Calculated properties

Calculations on Sr$_2$PbB$_3$P$_3$O$_{15}$ (C2) (ε = +3% along [100], all other strain components zero) with DFT-HSE06 yield a calculated minimum direct band gap of 6.750 eV.